Pd-site Zn (site 2 of 3) in tetragonal Pd5Hf3 [P4/mmm] (1/20 substitution) was studied in PBEsol, where its energy of substitution equals 0.70 eV.

As-site Bi (site 2 of 2) in rhombohedral B5P2As2Sb [R3m] (1/6 substitution) was studied in OFR2, where its energy of substitution equals 2.22 eV.

In-site Fe (4-fold site) in tetragonal In3S4 [I41/amd] (1/12 substitution) was studied in MACE-MPA-0 (machine-learned potential), where its energy of substitution equals 0.08 eV.

Sb-site Te (site 2 of 2) in tetragonal La4Sb3Bi [I4/mmm] (1/12 substitution) was studied in vdW-DF3-opt1 (remark: doubtful: it includes the strain energy of another functional's geometry), where its energy of substitution equals -1.10 eV.

Ba-site Sr (10-fold site) in hexagonal Ba4OBr6 [P63mc] (1/16 substitution) was studied in r2SCAN, where its energy of substitution equals 0.36 eV.

Zn substituting for Cd (site 2 of 3) in MgCd7O8 [P3m1] (1 in 21) was studied in HSE06 (remark: doubtful: it includes the strain energy of another functional's geometry), where its energy of substitution equals -0.82 eV.

Within TM, V substituting for Ti in Ti2NbAl9 [I4/mmm] (1 in 8) (remark: doubtful: it includes the strain energy of another functional's geometry) is found to have an energy of substitution of 0.49 eV.

Ca substituting for Y (14-fold site) in Y6AuAg5 [P2/m] (1 in 12) was studied in r²SCAN-L (remark: doubtful: it includes the strain energy of another functional's geometry), where its energy of substitution equals 0.03 eV.